{"formula": "HfZr2TaO8", "sg": "#121", "xc": "DFT (PBE)", "remark": "doubtful", "density of electronic states g(E) within roughly 0.4 eV on either side of the Fermi level [states/eV per atom]": 0.370}
{"formula": "TiMoSi2", "sg": "Pmn21", "xc": "DFT (PBEsol)", "remark": "doubtful: it includes the strain energy of another functional's geometry", "ΔE_f [eV atom⁻¹]": -0.6}
{"formula": "Zr3CN2", "sg": "#164", "case": "neutral Zr vacancy (next to 3 C and 3 N), supercell size: 24 atoms", "xc": "DFT (PBEsol)", "density of electronic states g(E) within roughly 0.4 eV on either side of the Fermi level [states/eV per atom]": 0.184}
{"formula": "ordered Rb0.5Na0.5HO", "sg": "#6", "xc": "DFT (r2SCAN)", "calculated largest spacing between adjacent energy levels near the Fermi level [eV]": 3.037, "calculated HOMO-LUMO gap [eV]": 3.037}
{"formula": "HfSn3Te2S6", "case": "sheet", "xc": "DFT (r2SCAN)", "calculated bandgap [eV]": 0.0}
{"formula": "HfSiO4", "sg": "#31", "case": "(100)-oriented surface, 7.5 Å thin film", "xc": "DFT (r2SCAN)", "remark": "doubtful: it includes the strain energy of another functional's geometry", "surface energy σ [J/m²]": 1.2}
{"formula": "tetragonal BaZn2As2", "case": "(101)-oriented surface, 7.8 Å thin film", "xc": "r2SCAN+D3(BJ)", "ionisation energy [eV]": 4.7}
{"formula": "monoclinic HfO2", "sg": "P21/c", "case": "(001) surface, 7.8 Å film", "xc": "SevenNet-0 (machine-learned potential)", "surface energy σ [J/m²]": 1.3}
{"formula": "MgCdZnO3", "sg": "#156", "xc": "DFT (PBE)", "elastic stiffness constant C33 [GPa]": 265.5, "elastic stiffness constant C44 [GPa]": 53.98}
{"formula": "AlVC2", "sg": "#156", "xc": "DFT (PBEsol)", "unit-cell parameter a [angstrom]": 3.397, "lattice constant c [angstrom]": 8.369}
{"formula": "Pt2Mo-type VNi2", "sg": "Immm", "case": "(001) surface, 11.3 Å film", "xc": "DFT (r2SCAN)", "density of electronic states g(E) within roughly 0.2 eV on either side of the Fermi level [states/eV per atom]": 1.169}
{"formula": "L10 PtPd", "sg": "P4/mmm", "case": "Fe substituting for Pt, under -0.75% of biaxial strain in the (001) plane, 6.25% Fe", "xc": "DFT (PBE)", "remark": "doubtful", "density of electronic states g(E) within roughly 0.4 eV on either side of the Fermi level [states/eV per atom]": 1.451, "spin polarisation near the Fermi level [%]": -4.99}
{"formula": "Mo2Co", "sg": "I4/mcm", "xc": "DFT (PBEsol)", "bulk modulus K [GPa]": 286}
{"formula": "Ga6Te2Se3S", "case": "2D sheet", "xc": "hybrid DFT (HSE06)", "remark": "doubtful: the run may have ended in a false, metastable or unconverged electronic or spin state", "conduction band minimum below the vacuum level [eV]": 3.7}
{"formula": "SiC", "sg": "#44", "case": "neutral Si vacancy, 32-atom supercell at -3% equibiaxial strain parallel to (110), C-rich growth conditions", "xc": "DFT (PBEsol)", "defect formation energy [eV]": 7.6}
{"formula": "RuIr", "sg": "#123", "case": "neutral Ir vacancy, supercell size: 32 atoms", "xc": "DFT (PBE)", "mean outward NN displacement Δr around the defect [angstrom]": -0.025, "largest host-atom relaxation distance [angstrom]": 0.035}